Calculations on a Zn atom (bonded to 4 O at 1.85 to 2.21 Å) in a-In-Zn-O (cation ratio In:Zn = 1:3) (pristine, quenched model 6) with r2SCAN with semicore states (remark: such values missed their lab check; a learned potential made the glass) yield a ⁶⁷Zn NQCC (C_Q) of -39.1 MHz.

With HSE06 on r2SCAN geometries, we obtain for a Zn atom (bonded to 4 O; 3.84 Å from the defect) at an O vacancy holding one H (charge +1; as H on metal; the missing O was bonded to 1 In and 2 Ga; nearest metals Ga at 1.6 Å, Ga at 2.8 Å, In at 2.8 Å, In at 2.9 Å and Zn at 3.2 Å) in amorphous mixed oxide of indium, gallium and zinc in the atomic proportions 1:2:1 (remark: such values missed their lab check; a learned potential made the glass; the sign means little, as η is near 1) a ⁶⁷Zn NQCC (C_Q) of -15.1 MHz.